Calculated properties

RbCuFeBr5 (P1) by r²SCAN+U+rVV10 → hull distance 53 meV/atom, density 4.19 g/cm³
orthorhombic LaFe2Al3 (No. 63) by r2SCAN → magnetization M 0.00 μB per atom
orthorhombic Zr3FeZn (No. 69) by r2SCAN → mean net atomic charge of Zr from Bader analysis 0.98 e, mean net atomic charge of Fe from Bader analysis -1.83 e, mean net atomic charge of Zn from Bader analysis -1.11 e
tetragonal Y3Bi2As (No. 139) by r²SCAN+rVV10 → volume-normalised absorption cross-section of a small spherical particle in water over 400–700 nm 12 μm²/μm³, volume-normalised absorption cross-section of a small spherical particle in water over 700–1350 nm 4.3 μm²/μm³
triclinic Ca3Cm2Sb3O14 (No. 2) by r2SCAN → Sb 5p PDOS per atom integrated over occupied states 1.1, occupied Sb 5p band center relative to the Fermi level -5.25 eV, O 2p PDOS per atom integrated over occupied states 5.1, occupied O 2p band center relative to the Fermi level -2.87 eV
rhombohedral CoPd2Cu (No. 160) by r2SCAN → formation energy per atom 0.03 eV atom⁻¹
hexagonal Sc3Ir2Zn3 (No. 189) by r2SCAN → N(EF) 0.78 per eV per atom
tetragonal Sc4MgRh3 (No. 123) by r2SCAN → ε2 at 0.5 eV excluding the intraband (Drude) term 77, ε2 at 0.75 eV excluding the intraband (Drude) term 46, ε2 at 1 eV excluding the intraband (Drude) term 27, ε2 at 1.25 eV excluding the intraband (Drude) term 19, ε2 at 1.5 eV excluding the intraband (Drude) term 14, ε2 at 2 eV excluding the intraband (Drude) term 8.7
tetragonal La2MnPt3Ga4 (No. 115) by r2SCAN → worst-axis ρ0λ 43.3 ×10⁻¹⁶ Ω m²
hexagonal Sc3Rh2In3 (No. 189) by r2SCAN → formation energy per atom -0.76 eV atom⁻¹
tetragonal AgAu2Zn2 (No. 127) by r2SCAN → Ag 4d PDOS per atom integrated over occupied states 9.9, occupied Ag 4d band center relative to the Fermi level -4.63 eV, Au 5d PDOS per atom integrated over occupied states 9.8, occupied Au 5d band center relative to the Fermi level -5.10 eV, Zn 3d PDOS per atom integrated over occupied states 10, occupied Zn 3d band center relative to the Fermi level -7.73 eV
tetragonal Co4Pd3 (No. 139) by r2SCAN → volume-normalised absorption cross-section of a small spherical particle in water over 400–700 nm 15 μm²/μm³, volume-normalised absorption cross-section of a small spherical particle in water over 700–1350 nm 2.7 μm²/μm³